First-principles data

| Crystal | Space group | Case | Method | Remark | Result |
|---|---|---|---|---|---|
| hexagonal Co6NiPt | P-6m2, No. 187 | - | r2SCAN+rVV10 | - | computed band-gap energy 0.00 eV |
| fluorite-type O2Pb | - | at 4.5 gigapascals | GGA-PBEsol | - | average DOS within approximately ±0.2 eV of the Fermi level 0.255 states/eV per atom; average electron speed at the Fermi level 2.217 10⁵ m/s |
| MoN | P63/mmc | - | r2SCAN+SOC | - | average DOS within approximately ±0.2 eV of the Fermi level 0.360 states/eV per atom |
| monoclinic Al5N2Sb3 | Cm, No. 8 | - | r2SCAN meta-GGA | - | mass density 4.394 g/cm³; mean nearest-neighbour (NN) spacing 2.220 Å; lattice constant a 12.15 Å; lattice constant b 3.177 Å; lattice parameter c 11.03 Å; β (conventional cell) 110.3 ° |
| orthorhombic Hf3Sn | Cmcm, No. 63 | - | SevenNet-0 (machine-learned potential) | doubtful | V/N 21.9 Å³ per atom |
| trigonal Cl6CsHgTl | P312, No. 149 | +2% [11-20] uniaxial strain | HSE06 hybrid DFT | - | computed band-gap energy 3.33 eV |
| rhombohedral Ag3Pd3Sn2 | R3m, No. 160 | sheared by +2.25% between the [0001] and [1-100] axes | r2SCAN meta-GGA | - | mean nearest-neighbour (NN) spacing 2.775 Å; min. Sn–1NN distance 2.756 Å; longest Sn bond length in the first coordination shell 3.345 Å |
| monoclinic C4H8N2O4 | C2/m, No. 12 | sheared by +1.2% between the [100] and [010] axes | GLLB-SC | doubtful | reciprocal of the direction-averaged inverse hole effective mass 8.329 m_e |
| AuCu | Pm-3m | -2.4% biaxial strain in the (001) plane | r2SCAN+D3(BJ) | - | computed band-gap energy 0.00 eV |
| BaZnGe2O6 | R-3 | on the lattice of SrZnGe2O6 | r2SCAN meta-GGA | - | electron effective mass m* 0.39 m_e |
| trigonal Al5Mo | P321, No. 150 | - | HSE06 hybrid DFT | - | average DOS within approximately ±0.4 eV of the Fermi level 0.187 states/eV per atom |
| tetragonal Cu2NaTe4V | P-42m, No. 111 | - | r2SCAN meta-GGA | - | V/N 32.7 Å³ per atom |
| tetragonal Mn5Rh | P4/mmm, No. 123 | - | optB86b-vdW | - | magnetic moment per atom 3.06 μB per atom |
| monoclinic AlGe2Mo2Pd3W | Pm, No. 6 | fixed Mo2WCo3AlGe2 cell | HSE06 hybrid DFT | - | computed band-gap energy 0.00 eV |
| trigonal K2N2Ti | P-3m1, No. 164 | +2.4% biaxial strain parallel to (0001) | HSE06 hybrid DFT | - | V/N 19.3 Å³ per atom |
| tetragonal Ge4Nb2Sb4TaV | I4mm, No. 107 | - | GGA-PBEsol | - | V/N 18.3 Å³ per atom |